HLE17 predicts that ordered Zn0.25Cd0.75Te0.75Se0.25 (space group R3m) has an electron effective mass of 0.12 m_0.

r2SCAN gives Nb2SiSb3 (space group P-4m2) a formation energy per atom of -0.23 eV/atom.

LDA predicts that AsPS3 (space group Pc) (remark: doubtful: it relaxed to a cell whose proportions differ from the given one's by over 8%) has an enthalpy of mixing ΔH_mix from the P21/c end members As2S3 and P2S3 of -0.627 meV/atom.

LDA predicts that chalcopyrite MgSiP2 (remark: doubtful: it includes the strain energy of another functional's geometry) has a formation energy per atom of -0.43 eV/atom.

PBEsol+DMFT predicts that L12 PtCo3 has a long-time d-shell moment in the paramagnet (maximum over sites) of 1.095 Bohr magnetons, a largest unscreened (instantaneous) d-shell local moment of 1.734 Bohr magnetons and a quasiparticle mass enhancement of 2.800.

r2SCAN gives CaScCu2Ga2 (space group P-3m1) a formation energy per atom of -0.50 eV/atom.

QSGW predicts that NaLiMgSe2 (space group I-4m2) has a theoretical direct gap Eg,dir of 4.204 eV.

MACE-MPA-0 (machine-learned potential) predicts that ZrSi2O6 (space group C2/m) has a formation energy per atom of -3.02 eV/atom.

PBEsol gives Ti2CSi (space group Pmn21) (remark: without LO-TO splitting) a highest Γ-point phonon frequency of 568 cm^-1.

MACE-MPA-0 (machine-learned potential) gives Cd3SbBrCl2 (space group Pm) a Voigt–Reuss–Hill shear modulus of 4.68 GPa, an E_Hill of 12.38 GPa, a maximum zone-centre phonon frequency ω_max of the modelled cell of 189.8 cm^-1, an enthalpy of mixing ΔH_mix from the Pm end members Cd3SbBr3 and Cd3SbCl3 of 1.466 meV/atom, a Hill-averaged Poisson ratio of 0.321 and a polycrystalline longitudinal sound velocity of 2.105 km s⁻¹.

HLE17 gives SrGeTeO6 (space group P312) (in the unit cell of SrSnTeO6) a theoretical Eg of 2.63 eV.

LDA predicts that CaTi2O5 (space group C2) has a theoretical Eg of 2.13 eV.